Computed values

compound; system; theory; remark; classical hole-capture energy barrier from the crossing of the configuration-coordinate curves, initial charge -2 [eV]
monoclinic hafnia; Oᵢ defect, spin magnetic moments of 1 and 0 μB in charge states -1 and -2, respectively; DFT-HSE06; "one charge is never the lowest (negative U); the host also self-traps holes; from an extrapolated curve; such barriers missed their lab check, and real ones can be far lower"; 0.07